Computed values

compound, system, functional, remark, "H binding energy relative to the gas-phase atom (positive when bound, electron chemical potential at the GaAs CBM) [eV]"
As vacancy–H complex in the interface region of Al2O3 on the Ga-terminated (001) surface of GaAs, "1.7 Å deep in GaAs, from interface 1 at its cation-terminated top (001) face bordering Al2O3", HISS, one site in one model; the defect moves or rebonds away from this site; the passivant doesn't stay bonded at the defect; includes a wider rearrangement of the stack; its depth differs with its charge; not checked against measurements, 2.60